Simulation summary

formula & symmetry & system & functional & remark & result \\
\hline
CdIr$_2$Sn$_2$ & P-3m1 & - & OFR2 & - & density of states within about 0.2 eV of the Fermi level 0.400 states/eV per atom \\
Mn$_2$FeAl$_3$ & P4/mmm & - & r2SCAN & doubtful: it relaxed to a cell whose proportions differ from the given one's by over 8% & density of states within about 0.2 eV of the Fermi level 0.522 states/eV per atom; spin polarisation near the Fermi level -47.28 %; shear modulus (Hill average) 64.86 GPa; Young's modulus (Hill average) 148.1 GPa; elastic constant C11 256.1 GPa; elastic constant C12 59.62 GPa \\
AgInSe$_2$ & R-3m & +1.5% [1-100] uniaxial strain, lateral dimensions fixed & r2SCAN+rVV10 & - & density of states within about 0.2 eV of the Fermi level 0.219 states/eV per atom; mean Fermi velocity 3.544 10⁵ m/s; energy relative to the unstrained cell 1.726 meV/atom; uniaxial stress, positive in tension 1.649 GPa \\
V$_2$Au & C2/m & -2.4% [001] uniaxial strain, lateral dimensions fixed & HSE06 & - & density of states within about 0.2 eV of the Fermi level 0.628 states/eV per atom; energy relative to the unstrained cell 6.259 meV/atom; uniaxial stress, positive in tension -6.159 GPa \\